First-principles data

Compound	Space group	System	Method	Remark	Specific surface energy [J m-2]
La4Ga6O15	Ima2	(121) surface	r2SCAN	may be polar	1.24
CuHf₃O	Cmcm	(001) surface plane	r2SCAN+rVV10	-	2.21
In₂Au₉La₃	Immm	(123) surface plane	r2SCAN	-	0.82
Mg2ZnTe3	Cc	(13-3) surface	r2SCAN+rVV10	-	0.45
Zn₁₆PdDy₂	R3m	(11-20) surface plane	r2SCAN	-	1.30
TiFe₂Si	Fm-3m	(311) surface plane, non-spin-polarized	r2SCAN	-	3.68
Mg3AuAl4(HPO4)4(PO4)4·8H2O	P1	(100) surface	r2SCAN	may be polar	0.70
Li6Ba2Mg	C2/m	(221) surface	r2SCAN+rVV10	-	0.49
wittichenite Cu₃BiS₃	-	(110) surface plane	r2SCAN+rVV10	-	0.56
Sr₈As₅Te	I-4	(001) surface plane	r2SCAN+rVV10	-	0.78
AuCu₁₈Sr₁₇P₁₈	C2	(010) surface plane	r2SCAN	-	0.93
Ti4C3	C2/m	(001) surface	r2SCAN	-	2.43
Ag16Mg7SnGe8O32	I-4	(123) surface	r2SCAN	perhaps lowered by a distortion	0.85
boron subphosphide	R-3m	(10-10) surface plane	r2SCAN+rVV10	-	3.67
Y2Si	Pnma	(101) surface	r2SCAN	-	1.12
LaCoAsH	P4/nmm	(001) surface	r2SCAN	-	1.10
Ni₆TiGe	Fm-3m	(211) surface plane, non-spin-polarized	r2SCAN	-	2.44
RuIr8As23	Pm	(001) surface	r2SCAN	may be polar	1.25
PtMn₃	P6₃/mmc	(10-13) surface plane	r2SCAN	-	1.74
HfBeTl	Cmcm	(010) surface	r2SCAN+rVV10	-	0.97
Rh₆Nb₇	R-3m	(10-14) surface plane	r2SCAN	-	2.45
Pb₃La₅	P6₃/mcm	(11-22) surface plane	LDA	-	0.87
MnVB₃	Cmcm	(010) surface plane	r2SCAN	-	2.38
CdCu₂GeTeSe₃	Cm	(001) surface plane	r2SCAN	-	0.30